## Hf2CN (space group P4/mmm)
WC results
remark: doubtful: it includes the strain energy of another functional's geometry
energy of mixing from HfN and HfC in the Fm-3m structure: -63.17 meV/atom